Calculated properties

Calculations on Cu3Si2 in C2/m, no. 12 with PBEsol yield a compression modulus of 140 GPa.
Calculations on In2TeSe in P-6m2, no. 187 with optPBE-vdW yield a compression modulus of 20 GPa.